GGA-PBE gives CaF₆Sn (R-3) (remark: doubtful) a hole effective mass (harmonic mean over directions) of 6.668 m₀. MS2 predicts that AlGa₂LuO₆ (R3) has a hole effective mass (harmonic mean over directions) of 2.052 m₀. mBJ gives HfO₆SnSr₂ (P4/mmm) (5 GPa) a hole effective mass (harmonic mean over directions) of 1.691 m₀. GGA-PBEsol predicts that AgNa₃S₂ (Ibam) (under biaxial strain of +0.5% in the (001) plane) has a hole effective mass (harmonic mean over directions) of 1.238 m₀, an elastic strain energy of 0.115 meV per atom and an avg. in-plane stress (+ = tension) of 0.263 GPa. GFN1-xTB (tight binding) predicts that ordered CuCl₀.₈Br₀.₂ (I4/mmm) has a hole effective mass (harmonic mean over directions) of 1.394 m₀, a Hill shear modulus of 24.54 GPa, a Young's modulus (Voigt–Reuss–Hill average) of 66.80 GPa, a C11 of 112.1 GPa and a C12 of 73.76 GPa. GGA-PBE gives AlCu₂InSe₄ (P-3m1) a hole effective mass (harmonic mean over directions) of 0.615 m₀, a Hill shear modulus of 12.97 GPa, a Young's modulus (Voigt–Reuss–Hill average) of 35.92 GPa, a C11 of 64.34 GPa and a C12 of 28.08 GPa. TPSS gives Al2S2Te (I41md) (on the lattice of Ga2S2Te) a hole effective mass (harmonic mean over directions) of 1.794 m₀. GGA-PBE gives AlGa₂N₃ (Cc) a hole effective mass (harmonic mean over directions) of 0.467 m₀. GGA-PBEsol gives K2BiSbTe4 (C2/m) (remark: doubtful) a hole effective mass (harmonic mean over directions) of 0.768 m₀. GGA-PBEsol predicts that Ce₃O₈Zr (C2/c) (remark: doubtful) has a hole effective mass (harmonic mean over directions) of 1.874 m₀. GGA-PBE gives an atomically thin sheet of germanium monoselenide (biaxial strain ε∥ = +3.2%) a hole effective mass (harmonic mean over directions) of 0.246 m₀. rev-vdW-DF2 gives MoS₃SeW (R3m) (under biaxial strain of -3% in the (0001) plane) a hole effective mass (harmonic mean over directions) of 1.061 m₀, an elastic strain energy of 29.70 meV per atom and an avg. in-plane stress (+ = tension) of -8.808 GPa.